{"compound": "V3Mo5", "space_group": "P4/mmm, #123", "system": "-0.5% biaxial strain parallel to (001)", "method": "HSE", "calculated energy gap [eV]": 0.00}